SOGGA predicts that the CoNi$_{2}$Si$_{3}$V$_{3}$(11-20) surface (#156) (7.4-Å-thick slab) has an E$_{vac}$ − E$_{F}$ of 4.16 eV. HISS gives the (10-11) surface of YNi6Ge6 (P6/mmm) (11.5 Å film) an E$_{vac}$ − E$_{F}$ of 4.88 eV. r2SCAN+D3(BJ) gives a 2D form of Se$_{10}$Sn$_{3}$V$_{2}$ (#12) (thickness of 2 layers) an E$_{vac}$ − E$_{F}$ of 5.90 eV. DFT (LDA) predicts that the (100) surface of Ti3Zn2Ga (Cmmm) (7.9 Å film) has an E$_{vac}$ − E$_{F}$ of 4.13 eV. v2-sregTM gives the (010) surface of Ca2YAu3 (Cmmm) (7.6 Å film) an E$_{vac}$ − E$_{F}$ of 3.00 eV. DFT-PBEsol predicts that a slab cut parallel to the (0001) plane of TiZn$_{3}$ (~8 Å thick) has an E$_{vac}$ − E$_{F}$ of 4.06 eV. DFT-PBEsol predicts that the AuCaZn$_{3}$(1 0 0) surface (#107) (8.1-Å-thick slab) has an E$_{vac}$ − E$_{F}$ of 3.65 eV. DFT-PBEsol predicts that the AlCoCuIr(1 1 0) surface (#216) (4.1-Å-thick slab) has an E$_{vac}$ − E$_{F}$ of 4.77 eV. DFT-PBEsol gives the Au$_{3}$GaMg$_{4}$(1 1 0) surface (#123) (6.9-Å-thick slab) an E$_{vac}$ − E$_{F}$ of 4.05 eV. DFT-HSE06 predicts that the (001) surface of LaPdGe2 (Cmcm) (4.4 Å film) has an E$_{vac}$ − E$_{F}$ of 4.06 eV. DFT-HSE06 predicts that the As$_{2}$W(0 1 0) surface (#12) (9.9-Å-thick slab) has an E$_{vac}$ − E$_{F}$ of 4.85 eV. optPBE-vdW predicts that the Ca$_{2}$Rh$_{2}$Sb(1 0 0) surface (#15) (14.4-Å-thick slab) has an E$_{vac}$ − E$_{F}$ of 3.51 eV. DFT-r2SCAN gives the Au$_{6}$InSc$_{2}$(0 1 0) surface (#12) (15.0-Å-thick slab) an E$_{vac}$ − E$_{F}$ of 4.55 eV. DFT-r2SCAN predicts that the (10-10) surface of Zr2PdAl3 (P63/mmc) (4.6 Å film) has an E$_{vac}$ − E$_{F}$ of 3.79 eV. DFT-PBEsol predicts that the In$_{2}$Sn(1 0 0) surface (#12) (10.0-Å-thick slab) has an E$_{vac}$ − E$_{F}$ of 3.87 eV. DFT-HSE06 predicts that a slab cut parallel to the (100) plane of AgTiZr (~9 Å thick) has an E$_{vac}$ − E$_{F}$ of 3.35 eV. DFT-HSE06 predicts that the P$_{3}$W$_{2}$(1 0 0) surface (#12) (10.4-Å-thick slab) has an E$_{vac}$ − E$_{F}$ of 5.54 eV. DFT-r2SCAN predicts that the (110) surface of Zr2TiNb2N5 (I4mm) (6.6 Å film) (remark: doubtful: the cell's symmetry or starting geometry may have kept it from a lower structure) has an E$_{vac}$ − E$_{F}$ of 2.43 eV. DFT-HSE06 gives the AlCo(11-20) surface (#156) (6.7-Å-thick slab) an E$_{vac}$ − E$_{F}$ of 4.27 eV. DFT-r2SCAN gives the InPd$_{3}$(0001) surface (#194) (9.1-Å-thick slab) an E$_{vac}$ − E$_{F}$ of 4.82 eV. r2SCAN+D3(BJ) gives the Al$_{3}$Pd$_{7}$(1 1 0) surface (#12) (15.4-Å-thick slab) an E$_{vac}$ − E$_{F}$ of 4.59 eV. DFT-r2SCAN gives the LaPdSi(1 0 0) surface (#109) (8.5-Å-thick slab) an E$_{vac}$ − E$_{F}$ of 3.25 eV. SG4 predicts that the C$_{2}$Y$_{3}$(11-20) surface (#164) (3.6-Å-thick slab) has an E$_{vac}$ − E$_{F}$ of 1.99 eV. optB88-vdW predicts that the (001) surface of Sr2Au (Pnnm) (4.5 Å film) has an E$_{vac}$ − E$_{F}$ of 2.95 eV. r2SCAN+SOC predicts that the AlSiTa$_{4}$(1 0 0) surface (#97) (6.2-Å-thick slab) has an E$_{vac}$ − E$_{F}$ of 3.86 eV. DFT-HSE06 predicts that the (110) surface of HfTiAuCu (P4mm) (9.3 Å film) has an E$_{vac}$ − E$_{F}$ of 4.42 eV. DFT-r2SCAN predicts that the CoGeSc(10-10) surface (#189) (5.5-Å-thick slab) (remark: doubtful: the cells may be in different spin or electronic states, so their differences needn't come from the stated change) has an E$_{vac}$ − E$_{F}$ of 3.59 eV. r2SCAN+rVV10 gives the (001) surface of MnB (Cmcm) (17.6 Å film) an E$_{vac}$ − E$_{F}$ of 4.62 eV. HISS predicts that the Ge$_{2}$PtZr$_{2}$(1 0 0) surface (#127) (9.8-Å-thick slab) has an E$_{vac}$ − E$_{F}$ of 3.48 eV. DFT (LDA) gives the IrNi$_{5}$Zn$_{4}$(1 0 1) surface (#123) (7.8-Å-thick slab) an E$_{vac}$ − E$_{F}$ of 4.05 eV. optB88-vdW predicts that the MnPdSi$_{2}$Y(1 0 0) surface (#119) (4.0-Å-thick slab) has an E$_{vac}$ − E$_{F}$ of 3.94 eV. DFT-HSE06 predicts that the InNbTi$_{2}$(1 1 0) surface (#123) (9.4-Å-thick slab) has an E$_{vac}$ − E$_{F}$ of 4.48 eV.